First-principles data

| Compound | Symmetry | Functional | Formation energy [eV per atom] |
|---|---|---|---|
| monoclinic CuVO4 | C2/c | r²SCAN+U | -1.53 |
| Ni6Ru7Al12Te | P-4m2 | r2SCAN meta-GGA | -0.67 |
| cubic Tl2HfO3 | F-43m | r2SCAN meta-GGA | -2.08 |
| monoclinic Cu11O3 | C2/c | r2SCAN meta-GGA | -0.26 |
| Mn2Ir3Au2 | I4/mmm | r2SCAN meta-GGA | -0.23 |
| orthorhombic Zr2GeSeS4 | Pnma | r2SCAN meta-GGA | -1.39 |
| rhombohedral CsY3Sb2Te2 | R-3m | r²SCAN+rVV10 | -1.53 |
| orthorhombic TiV3Pt8 | Amm2 | r2SCAN meta-GGA | -0.66 |
| tetragonal MnFe3N4 | P4mm | r2SCAN meta-GGA | -0.07 |
| tetragonal BiScSe | P4/nmm | r²SCAN+rVV10 | -1.19 |
| monoclinic Y2Sn3Te6 | C2/m | r²SCAN+rVV10 | -0.88 |
| rhombohedral Zr6AlN | R-3 | r2SCAN meta-GGA | -0.59 |
| monoclinic Bi5SbO8(NO3)4 | P2 | optB86b-vdW | -0.93 |
| NiV3O6 | R-3 | r2SCAN meta-GGA | -2.36 |
| scheelite CeNbO4 | - | r²SCAN+U | -3.51 |
| tetragonal AgCu2TaTe4 | P-42m | r²SCAN+rVV10 | -0.27 |
| Ge2NbN4 | P63/mmc | r2SCAN meta-GGA | -0.47 |
| orthorhombic PrOs2 | Ama2 | r²SCAN+rVV10 | -0.07 |
| CaCu5-type LaCo5 | - | r2SCAN meta-GGA | 0.05 |
| PbHo2Te4 | Pnma | r2SCAN meta-GGA | -1.30 |
| trigonal MgGa4SnTe4I4 | P3m1 | r2SCAN meta-GGA | -0.61 |
| hexagonal Ti2Be3Ga | P63/mmc | r2SCAN meta-GGA | -0.35 |
| Sc2MgC | P3m1 | r2SCAN meta-GGA | -0.39 |
| trigonal Ti2Mo7CuGe5C6 | P31m | r2SCAN meta-GGA | -0.21 |
| tetragonal Cd2NF | I41/amd | HSE06+D3 | -0.53 |
| tetragonal Li2CaZrF8 | I-4 | HSE06 hybrid DFT | -3.72 |
| YbPtGaAl | Pnma | r2SCAN meta-GGA | -0.97 |
| orthorhombic ordered CdI1.5Br0.5 | Cmc21 | HSE06 hybrid DFT | -0.80 |
| rhombohedral Na3Ca3NbO7 | R3 | HSE06 hybrid DFT | -2.56 |
| hexagonal TiTe | P63/mmc | r²SCAN+rVV10 | -0.78 |
| NaCu3Hf2O6 | C2/m | optB86b-vdW | -2.22 |
| orthorhombic LaScSe3 | Pnma | r²SCAN+rVV10 | -2.19 |